Compound & Symmetry & Method & Result & experiment \\
\hline
monoclinic CdAg$_{2}$SiSe$_{3}$S & No. 7 & r2SCAN+rVV10 & density 5.32 g/cm^3; E$_{compound}$ − E$_{competing}$ phases 21 meV per atom; atomization energy per atom 3.42 eV/atom & - \\
rhombohedral W$_{3}$TiCs$_{2}$O$_{12}$ & No. 166 & r²SCAN & density 6.48 g/cm^3; E$_{compound}$ − E$_{competing}$ phases -9 meV per atom; atomization energy per atom 6.12 eV/atom & - \\
BaCd2O3 & P-3m1 & r²SCAN & density 7.42 g/cm^3; E$_{compound}$ − E$_{competing}$ phases 120 meV per atom; atomization energy per atom 3.77 eV/atom & - \\
Pb2SiSe4 & P21/c & r²SCAN & density 6.02 g/cm^3; E$_{compound}$ − E$_{competing}$ phases -21 meV per atom; atomization energy per atom 3.55 eV/atom & - \\
orthorhombic MgTb$_{2}$BaO$_{5}$ & No. 71 & r²SCAN & density 7.45 g/cm^3; E$_{compound}$ − E$_{competing}$ phases 12 meV per atom & - \\
Ca2ZnSi2O7 & P-421m & r²SCAN & density 3.42 g/cm^3; E$_{compound}$ − E$_{competing}$ phases 8 meV per atom; atomization energy per atom 5.88 eV/atom & density = 3.4 g/cm³ (hardystonite, natural mineral, from specific gravity) \\
triclinic Zn$_{2}$Zr$_{13}$ & No. 2 & r²SCAN & density 6.61 g/cm^3; E$_{compound}$ − E$_{competing}$ phases 47 meV per atom; atomization energy per atom 5.17 eV/atom; DOS at the Fermi level 0.84 per eV per atom & - \\
orthorhombic NiYSi$_{2}$ & No. 63 & r²SCAN & density 5.24 g/cm^3; E$_{compound}$ − E$_{competing}$ phases -30 meV per atom; atomization energy per atom 5.40 eV/atom; DOS at the Fermi level 0.34 per eV per atom & - \\
Sn6SiO8 & F-43m & r²SCAN & density 5.19 g/cm^3; E$_{compound}$ − E$_{competing}$ phases 54 meV per atom; atomization energy per atom 4.80 eV/atom & - \\
tetragonal GaIrCu$_{2}$ & No. 123 & r²SCAN & density 12.63 g/cm^3; E$_{compound}$ − E$_{competing}$ phases 13 meV per atom; atomization energy per atom 4.64 eV/atom; DOS at the Fermi level 0.25 per eV per atom & - \\
triclinic CrTi$_{7}$O$_{40}$S$_{8}$ & No. 1 & r²SCAN & density 2.94 g/cm^3; E$_{compound}$ − E$_{competing}$ phases 10 meV per atom; atomization energy per atom 5.25 eV/atom & - \\
monoclinic Al$_{2}$GaP$_{3}$ & No. 9 & r²SCAN & density 2.93 g/cm^3; E$_{compound}$ − E$_{competing}$ phases 3 meV per atom; atomization energy per atom 4.03 eV/atom & - \\
MgBeSn2As4 & I-4 & r2SCAN+rVV10 & density 4.82 g/cm^3; E$_{compound}$ − E$_{competing}$ phases 23 meV per atom; atomization energy per atom 3.41 eV/atom & - \\
monoclinic HgAg$_{2}$Ca$_{2}$ & No. 12 & r2SCAN+rVV10 & density 6.90 g/cm^3; E$_{compound}$ − E$_{competing}$ phases 21 meV per atom; atomization energy per atom 2.68 eV/atom; DOS at the Fermi level 0.45 per eV per atom & - \\
In4Se5S & P1 & r²SCAN & density 4.97 g/cm^3; E$_{compound}$ − E$_{competing}$ phases 15 meV per atom; atomization energy per atom 3.21 eV/atom & - \\
La6CoIn2 & P-62m & r²SCAN & density 6.73 g/cm^3 & - \\